First-principles data

According to r²SCAN+D3(BJ), HfTi2GeO8 (Cmm2) has an enthalpy of formation of -3.04 eV/atom.
At the DFT (r2SCAN) level, TaCs2OBr3Cl2 (Fmm2) shows an enthalpy of formation of -2.04 eV/atom.
According to DFT-PBEsol, HfY3N4 (Cmmm) has an enthalpy of formation of -1.89 eV/atom.
At the DFT (r2SCAN) level, Ag6Si (C2/m) shows an enthalpy of formation of 0.11 eV/atom.
At the DFT (r2SCAN) level, Cu4Sn2S2TeSe3 (P1) shows an enthalpy of formation of -0.31 eV/atom.
According to vdW-DF3-opt1, Ir4P4TeSe3 (R3) (remark: doubtful: it includes the strain energy of another functional's geometry) has an enthalpy of formation of -0.59 eV/atom.
According to mBEEF, ZnTi6As2 (P-62m) has an enthalpy of formation of -0.63 eV/atom.
At the MACE-MPA-0 (machine-learned potential) level, Ag3Cd2Sr (P6/mmm) shows an enthalpy of formation of -0.22 eV/atom.
At the DFT (LDA) level, CuMnF6 (R-3) (remark: not the ground state; doubtful: the cell isn't fully relaxed) shows an enthalpy of formation of -2.23 eV/atom.
According to DFT-PBEsol, Al4InSb5 (I-4) has an enthalpy of formation of -0.11 eV/atom.
According to hybrid DFT (HSE06), V2GeC MAX phase has an enthalpy of formation of -0.60 eV/atom.
According to SG4, Ba2AsI (R-3m) has an enthalpy of formation of -1.49 eV/atom.
According to rVV10, Sn7Ge3PbSi (P3m1) (remark: doubtful: it includes the strain energy of another functional's geometry) has an enthalpy of formation of 0.12 eV/atom.
At the rev-vdW-DF2 level, Rh2TaMg (I4/mmm) shows an enthalpy of formation of -0.57 eV/atom.
At the DFT-PBEsol level, Ca2MgVO4 (Cmmm) (remark: not the ground state) shows an enthalpy of formation of -2.48 eV/atom.
At the GAM level, B6PAs3Sb2 (P3m1) shows an enthalpy of formation of 0.27 eV/atom.